When a Ru-for-Zn substitution in ordered Mg$_{0.125}$Zn$_{0.875}$Se (#216) (ordered alloy, Wyckoff position 4b, coordinated by 4 Se at an average distance of 2.47 Å) is calculated with DD-RSH-CAM (remark: less sure for a partly filled d or f shell), the (0/-) acceptor level above the valence band is 2.35 eV and the (0/-) acceptor level below the conduction band is 0.85 eV.

When an extra Ti atom in organosilicate glass (SiCOH) with one methyl group to each Si (mean over cells' lowest sites) is calculated with HSE06 on r2SCAN geometries (remark: not checked against measurements; the glass is a bond-switching model), the (2+/+) double donor level above the valence band is 3.14 eV and the (+/0) donor level above the valence band is 3.98 eV.